Crystal  Symmetry  System  Theory  c-axis resistivity scaling figure of merit (ρ0λ) [10⁻¹⁶ Ω m²]
LaAu2ZnSi  I-4m2  on the lattice of LaAu2ZnAl  r2SCAN  25.32